DFT results

Crystal & Symmetry & Method & CIELAB lightness L* & a* & CIE 1976 b* coordinate & C* value in CIELAB color space \\
\hline
Sn3Bi & Immm & r2SCAN+rVV10 & 93 & 2 & -2 & 3 \\